Relaxed structures from a DFT study of these cases, among others:
- the reaction Zr(OCH3)2* + F* + CH3OH(g) → Zr(OCH3)3* + HF(g) at the added Zr atom (originally bonded to 6 F) on β-ZrF4(100) with one added ZrF4 unit
- the reaction Zr(OCH3)3* + F* → ZrF(OCH3)3(g) at the added Zr atom (originally bonded to 6 F) on β-ZrF4(100) with one added ZrF4 unit
- the reaction Zr* + 4 F* → ZrF4(g) at the added Zr atom (originally bonded to 6 F) on β-ZrF4(100) with one added ZrF4 unit
- the reaction Zr* + 4 F* + 3 CH3OH(g) → ZrF(OCH3)3(g) + 3 HF(g) at the added Zr atom (originally bonded to 6 F) on β-ZrF4(100) with one added ZrF4 unit
- the etch reaction ZrF4(s) + 3 CH3OH(g) → ZrF(OCH3)3(g) + 3 HF(g) of bulk ZrF4 (C2/c)
- the reaction Zr(OCH3)2* + F* + Si(CH3)3(OCH3)(g) → Zr(OCH3)3* + SiF(CH3)3(g) at the added Zr atom (originally bonded to 6 F) on β-ZrF4(100) with one added ZrF4 unit
- the reaction Zr* + 4 F* + 3 Si(CH3)3(OCH3)(g) → ZrF(OCH3)3(g) + 3 SiF(CH3)3(g) at the added Zr atom (originally bonded to 6 F) on β-ZrF4(100) with one added ZrF4 unit
- the added Zr atom (originally bonded to 6 F) carrying 2 OCH3 (the surface has 2 F fewer) on β-ZrF4(100) with one added ZrF4 unit

They can include metastable forms and reference structures, such as a clean host or a free molecule. Learned potentials proposed many of the starting structures, and made any amorphous part.

A slab (C3F129H9O3Zr33), relaxed in r2SCAN+rVV10 with the first 54 atoms held:
177
Lattice="12.5928 0 0 3.1541 12.1914 0 0 0 35" pbc="T T F"
F 8.293 0.229 6.013
F 3.203 1.425 6
F 3.574 6.325 6.014
F 11.076 7.521 6
F 10.513 4.226 6.604
F 6.764 6.041 6.618
F 5.794 10.322 6.604
F 14.638 12.137 6.617
F 1.495 4.386 6.896
F 9.369 10.482 6.896
F 5.878 0.895 7.079
F 13.751 6.991 7.079
F 4.005 3.724 7.285
F 11.879 9.819 7.285
Zr 4.113 1.719 7.613
Zr 2.83 5.574 7.57
Zr 11.987 7.815 7.613
Zr 10.704 11.67 7.57
F 10.845 2.102 8.087
F 6.126 8.197 8.088
F 8.74 5.354 8.188
F 4.021 11.45 8.188
F 11.486 5.972 8.32
F 6.767 12.068 8.32
F 4.787 5.819 8.4
F 12.66 11.915 8.4
Zr 11.532 0.152 8.48
Zr 10.416 4.125 8.471
Zr 6.812 6.248 8.48
Zr 5.697 10.221 8.471
F 7.436 0.999 9.049
F 2.662 2.151 9
F 2.717 7.094 9.049
F 10.536 8.247 9.001
F 0.376 1.393 9.327
F 5.309 2.244 9.284
F 8.855 3.015 9.265
F 12.305 3.808 9.312
F 6.688 4.335 9.289
F 8.249 7.488 9.327
F 13.182 8.34 9.285
F 4.135 9.111 9.265
F 7.586 9.904 9.312
F 14.561 10.431 9.289
F 2.225 4.56 9.396
F 10.1 10.656 9.396
F 10.72 0.757 10.428
Zr 7.088 2.545 10.386
Zr 1.327 2.974 10.4
F 10.132 5.055 10.414
F 6.001 6.853 10.428
Zr 2.369 8.641 10.386
Zr 9.201 9.069 10.4
F 5.413 11.15 10.414
F 6.199 0.941 11.428
F 9.726 7.298 11.424
F 1.826 1.185 11.46
F 8.639 1.635 11.479
F 3.096 3.31 11.476
F 8.024 4.059 11.463
F 13.375 4.644 11.538
F 14.098 7.063 11.483
F 3.92 7.743 11.478
F 10.958 9.461 11.531
F 13.473 9.579 11.537
F 3.299 10.158 11.459
F 12.283 2.46 11.561
F 5.623 3.454 11.567
F 7.564 8.562 11.553
F 8.706 10.737 11.567
Zr 9.385 5.407 12.328
F 12.213 0.102 12.385
Zr 10.61 1.473 12.373
F 10.292 3.498 12.363
F 7.499 6.208 12.36
Zr 5.884 7.557 12.365
F 5.563 9.576 12.374
Zr 4.665 11.483 12.357
F 5.092 5.677 12.721
F 11.389 5.677 12.769
F 6.679 11.766 12.809
F 12.977 11.777 12.804
F 2.693 5.172 13.031
F 4.584 1.781 13.174
Zr 4.276 3.813 13.162
Zr 13.394 5.956 13.171
F 12.497 7.863 13.17
Zr 12.192 9.895 13.177
F 10.591 11.29 13.25
Zr 8.705 12.101 13.163
F 6.903 1.365 13.884
F 9.303 1.842 13.945
F 9.401 6.807 13.919
F 1.5 0.636 13.998
F 8.626 4.386 14.006
F 4.527 7.846 13.956
F 14.139 9.66 14.007
F 8.378 10.149 14.046
F 3.908 10.406 14.013
F 11.827 1.905 14.081
F 2.646 2.835 14.069
F 6.182 3.719 14.088
F 13.125 4.081 14.1
F 7.067 8.011 14.054
F 10.582 8.946 14.099
F 2.144 7.204 14.152
F 4.991 0.191 15.137
Zr 7.809 2.809 15.099
F 4.089 4.666 15.067
F 12.562 6.261 15.128
Zr 8.838 8.423 15.145
Zr 3.108 8.8 15.142
Zr 0.969 2.264 15.211
F 12.154 10.616 15.187
F 8.228 0.924 16.037
F 4.932 9.255 16.046
F 9.612 3.151 16.08
F 8.04 6.741 16.054
F 2.673 1.379 16.238
F 6.091 2.233 16.215
F 13.816 8.33 16.2
F 9.833 10.091 16.238
F 12.749 0.694 16.281
F 1.923 3.803 16.327
F 3.519 7.11 16.34
F 10.477 7.583 16.281
F 12.146 3.118 16.503
F 7.427 4.28 16.474
F 7.523 9.132 16.522
F 2.692 10.307 16.453
Zr 3.403 5.117 17.048
Zr 12.362 7.138 17.005
Zr 11.292 11.322 16.976
Zr 4.559 1.134 17.062
F 5.395 5.524 17.176
F 7.02 11.411 17.227
F 13.282 11.866 17.199
F 14.069 6.006 17.313
F 4.114 3.172 17.371
F 6.397 0.069 17.52
F 11.48 5.396 17.491
F 11.889 9.271 17.559
F 4.699 11.492 17.845
Zr 7.403 5.906 17.929
Zr 5.911 9.702 17.899
Zr 10.618 3.314 17.968
F 6.201 7.659 18.123
Zr 15.261 11.682 18.071
F 9.139 4.733 18.242
F 11.617 1.464 18.385
F 9.165 2.134 18.469
F 8.661 7.209 18.603
F 4.147 9.252 18.61
F 14.062 10.156 18.837
F 4.487 1.145 18.947
F 3.361 5.215 18.934
O 12.69 7.473 19.028
O 11.397 11.186 19.05
F 6.753 5.122 19.527
F 6.858 9.976 19.524
F 11.374 3.807 19.647
H 7.743 0.881 19.769
Zr 12.275 9.404 19.833
H 12.676 5.571 19.873
F 3.112 11.811 19.899
C 13.151 6.536 20.036
H 14.234 6.453 19.976
C 10.739 12.03 20.036
H 9.678 11.788 20.061
O 10.65 8.858 20.604
H 8.606 8.953 20.776
H 12.855 6.908 21.022
H 11.193 11.84 21.011
H 9.339 7.385 21.156
C 9.458 8.465 21.249
F 13.233 9.749 21.438
H 9.512 8.741 22.303
